the reaction Si<sub>2</sub>Cl<sub>6</sub>* → SiCl<sub>2</sub>SiCl<sub>3</sub>* + Cl* on Ni-terminated δ-Ni<sub>2</sub>Si(100) (axes b < a < c) precovered with 13.4 Si per nm² (simulation cell of 1.05 nm² in the surface plane) was studied in rev-vdW-DF2 (remark: the saddle is mainly another motion than the bond's breaking), where its Si-Cl distance in the transition state (breaking bond) equals 2.19 Å, its magnitude of the transition state's imaginary frequency (rigid slab) equals 29 cm-1, its net Bader charge on the adsorbate in the transition state equals -0.38 e and its zero-point correction to the forward barrier equals -0.02 eV.